Within r2SCANh, In2MoO6 (indium molybdenum oxide) in P42/mnm, #136 is found to have a volume of 12.2 Å³/atom.
Ta4CN in C2/m, #12 (wavelength: 633, thickness: 10) was studied in r2SCAN, for the best-conducting or the mean polarisation (remark: above a zero of ε1 at 1.50 eV that is too damped to count), where its energy of the lowest plasmon for the best-conducting or the mean polarisation equals 22.44 eV.
Ga2SiTe in I-42d was studied in r2SCAN+rVV10, where its lattice thermal conductivity along a at 300 K by the Boltzmann equation in r2SCAN equals 12.75 W/(m K), its lattice thermal conductivity along b at 300 K by the Boltzmann equation in r2SCAN equals 12.75 W/(m K), its lattice thermal conductivity along c at 300 K by the Boltzmann equation in r2SCAN equals 11.13 W/(m K), its free path beyond which half of the heat is carried at 300 K by the Boltzmann equation in r2SCAN equals 164.6 nm, its mean lattice thermal conductivity with one isotope of each element at 300 K by the Boltzmann equation in r2SCAN equals 12.60 W/(m K) and its share of the heat-carrying phonons' scattering that is by four-phonon collisions at 300 K by the Boltzmann equation in r2SCAN equals 10.0 %.
BaTi3Nb4O17 in Cmcm was studied in r2SCANh (remark: without LO-TO splitting), where its top optical phonon equals 927 cm-1.
The (10-12) face of Y5Ga3 intermetallic in P63/mcm, #193 was studied in DFT-r2SCAN, where its work function equals 3.44 eV.
SrMg5Sn2 in Immm was studied in DFT-r2SCAN, where its volume equals 26.5 Å³/atom.
Cu3GaS4 (copper gallium sulfide) in I-42m, #121 was studied in DFT-r2SCAN, where its computed band gap equals 0.00 eV.
Ca2InGe2 (calcium indium germanide) in P4/mbm, #127 was studied in DFT-PBEsol, where its shear modulus equals 36 GPa and its Young's modulus equals 88 GPa.
Within strained cells' levels (r2SCAN, without spin-orbit coupling), Mg2CdZn2Te5 (magnesium cadmium zinc telluride) in I-4m2, #119 is found to have an electrons' deformation potential of 4.7 eV.
Mg3TeSe2(110) surface in Cmc21, #36 was studied in DFT-r2SCAN, where its surface energy equals 0.43 J/m2.
Within G0W0 with the Bethe-Salpeter equation (from r2SCAN), Te4O9 in R-3 is found to have an energy of the lowest direct exciton by G0W0 and the Bethe-Salpeter equation of 3.83 eV and a computed binding energy of the exciton that the optical gap counts of 0.50 eV.
AuAl intermetallic in P21/m, #11 was studied in DFT-PBEsol, where its volume equals 16.9 Å³/atom.
The (111) surface of Fe6CoSi in P4/mmm was studied in DFT-r2SCAN, where its surface energy equals 2.45 J/m2.
Within r2SCAN with independent particles and HSE06's gap, at long wavelengths, La3YO6 (lanthanum yttrium oxide) in Ia-3, #206 (gap: HSE06, wavelength: 589, thickness: 500) is found to have a long-wave refractive index by independent particles of 1.935 and a long-wave birefringence by independent particles of 0.000.
Within an independent-particle absorption spectrum (r2SCAN, shifted to HSE06's gap), BaCaSi (barium calcium silicide) in Pnma, #62 is found to have a photon energy at which absorption reaches 1 per μm of 0.61 eV, a long-wave birefringence by independent particles of 0.142, a spread of the onset of absorption between polarisations of 0.44 eV, a long-wave refractive index by independent particles of 3.75, an electronic permittivity by independent particles of 14.04 and a limiting solar efficiency of a film 50 nm thick of 11.4 %.
Within DFT-r2SCAN, HfTi4N4 in I4/m is found to have a width of the hyperbolic range of photon energy of 0.00 eV, a chroma C* of 10, a lightness L* of 85, a redness a* of -4, a yellowness b* of 10 and a least plasma energy over polarisations of 3.99 eV.